We ran HSE06 on a (001)-oriented surface of monoclinic Y4CTe2 (space group C2/m) (14.6 Å thick) and found that its work function is 2.68 eV. We ran r²SCAN on Ga incorporated on the Zn sublattice (GaZn) in tetragonal Mg2CdZnO4 (space group P-4m2) (on 1 of 8 sublattice sites) and found that its lattice constant a is 3.305 Å, its lattice constant c is 9.406 Å, its mean distance from the doped site to its 4 nearest neighbours is 1.876 Å and its change in volume per atom is 0.247 %. When a neutral vacancy on the O sublattice (v(O)) (site 1 of 6) in monoclinic NbVO5 (space group C2) (28-atom supercell) is calculated with HSE06 (remark: doubtful), the computed widest gap near the Fermi level is 1.855 eV. When trigonal Mg6PtIn2 (space group P31m) is calculated with mBEEF, the density of states within about 0.4 eV of the Fermi level is 0.353 states/eV per atom. We ran PBEsol on a neutral Si-on-Rh antisite defect (SiRh) in tetragonal Rh2PdSi2 (space group P4/mbm) (30-atom supercell) and found that its density of states within about 0.4 eV of the Fermi level is 0.324 states/eV per atom. When a (110)-oriented surface of cubic MgNi2Al (space group Fm-3m) (10.3 Å thick) is calculated with HSE06, the density of states within about 0.2 eV of the Fermi level is 0.383 states/eV per atom. We ran MACE-MPA-0 (machine-learned potential) on Nb incorporated on the In sublattice (NbIn) in Ni3Sn-type Ti3In (on 1 of 6 sublattice sites) and found that its substitution energy is 0.87 eV. We ran HISS on a neutral vacancy on the Ge sublattice (VGe) (next to 3 Ge, 5 Mo and 2 Si) in monoclinic Mo3Ge4Si2 (space group C2/m) (27-atom supercell) and found that its density of states within about 0.4 eV of the Fermi level is 0.321 states/eV per atom. When a (100)-oriented surface of tetragonal MgTi2Pt2 (space group P4/mbm) (3.8 Å thick) is calculated with HSE06, the density of states within about 0.2 eV of the Fermi level is 0.814 states/eV per atom. When triclinic Zn3AsPO8 (space group P1) is calculated with r²SCAN, the electron effective mass is 0.39 m_e. When Sn incorporated on the Al sublattice (SnAl) (next to 12 Al) in cubic NiAl7 (space group Fm-3m) (on 1 of 28 sublattice sites) is calculated with r²SCAN, the lattice constant a is 7.855 Å, the mean distance from the doped site to its 12 nearest neighbours is 2.847 Å and the change in volume per atom is 2.147 %. When monoclinic Y4HfZrC6 (space group C2/m) is calculated with OFR2, the computed band gap is 0.00 eV. When orthorhombic Sr3Cu2Ge3 (space group Cmcm) is calculated with HSE06 (remark: doubtful: it includes the strain energy of another functional's geometry), the formation energy is -0.45 eV/atom. When a (010)-oriented surface of orthorhombic PbFe2HfO6 (space group Pmn2_1) (11.1 Å thick) is calculated with MS-B86bl (remark: not the ground state), the ionization potential is 4.92 eV. When monoclinic SrAsO3 (space group C2/m) is calculated with SevenNet-l3i5 (machine-learned potential), the volume is 12.6 Å³/atom. When hexagonal HfWN2 (space group P-6) is calculated with PBEsol, the volume is 11.3 Å³/atom. When a neutral Rh-on-Ir antisite defect (RhIr) in tetragonal Ir4Rh5 (space group I4/mmm) (27-atom supercell) is calculated with r²SCAN+D3(BJ)-ATM, the density of states within about 0.4 eV of the Fermi level is 1.105 states/eV per atom. We ran LDA on a (010)-oriented surface of orthorhombic Li4CuNCl2 (space group Immm) (14.7 Å thick) (remark: doubtful: the smearing may have much effect on the result) and found that its electron affinity is 1.56 eV. We ran r²SCAN on triclinic Sc5Ir3 (space group P-1) and found that its lattice constant a is 5.859 Å, its lattice constant b is 7.438 Å and its lattice constant c is 7.854 Å. When a neutral Fe-on-Li antisite in LiLa2FeO6 (space group R-3) (40-atom cell) is calculated with PBEsol (remark: not the ground state), the net spin moment of the cell is 15 μB and the largest spin moment on one atom is 3.300 μB. We ran HSE06 on a (100)-oriented surface of orthorhombic LiFeO3 (space group Pnna) (7.1 Å thick) (remark: not the ground state) and found that its magnetic moment is 0.60 μB/atom. When Co4W2SiGe3 (space group Amm2) is calculated with LDA, the density of states within about 0.4 eV of the Fermi level is 0.796 states/eV per atom. We ran v2-sregTM on ScNi2Ag (space group P4/mmm) and found that its density of states within about 0.4 eV of the Fermi level is 0.449 states/eV per atom. We ran PBEsol on tetragonal K5AuO2Te (space group P4/mmm) and found that its electron effective mass is 0.93 m_e.